## (10-11) Ir₂PdY₄ surface in R-3m, rhombohedral, 4.1 Å film
r2SCAN+D3(BJ)-ATM results
specific surface energy: 1.37 J m⁻²

## (11-20) Al₂Ga₃Y surface in P-3m1, trigonal, 9.0 Å film
DFT (PBEsol) results
specific surface energy: 1.11 J m⁻²

## CoMnS3 in P21/m, (010) surface, 8.2 Å film
DFT-LDA results
remark: doubtful: it includes the strain energy of another functional's geometry
specific surface energy: 1.01 J m⁻²

## (11-20) F₆PdZn surface in R-3, rhombohedral, 5.0 Å film
HSE06 hybrid DFT results
specific surface energy: 0.73 J m⁻²

## Cs2WO2F4 in C2/m, (010) surface, 9.2 Å film
MACE-MPA-0+D3(BJ) (machine-learned potential) results
specific surface energy: 0.43 J m⁻²

## (100) Cd₄SSe₂Te surface in I-42m, tetragonal, 15.3 Å film
r2SCAN+D4 results
remark: doubtful: it includes the strain energy of another functional's geometry
specific surface energy: 0.79 J m⁻²

## (101) B11 AgTi surface, 5.4 Å film
HISS results
remark: doubtful: it includes the strain energy of another functional's geometry
specific surface energy: 1.82 J m⁻²

## (110) Ag₄Al₃Cu surface in P2/m, monoclinic, 7.4 Å film
DFT-LDA results
remark: doubtful: it includes the strain energy of another functional's geometry
specific surface energy: 1.14 J m⁻²